When Ga4Co2Mn (P4/mmm) is calculated with DFT-PBEsol, the a-axis lattice constant is 3.977 Å, the crystallographic density Dx is 8.272 g/cm³, the ⟨dNN⟩ is 2.430 Å and the avg. distance from Ga to its 12 NNs is 2.650 Å. When AlTi3 (Pmmn) is calculated with DFT (r2SCAN), the a-axis lattice constant is 4.649 Å, the cell parameter along the b axis is 5.586 Å, the c-axis length is 5.125 Å, the crystallographic density Dx is 4.257 g/cm³, the ⟨dNN⟩ is 2.782 Å and the avg. distance from Ti to its 12 NNs is 2.872 Å. Experiment gives AlTi3 (P63/mmc) a density of 4.2 g/cm³.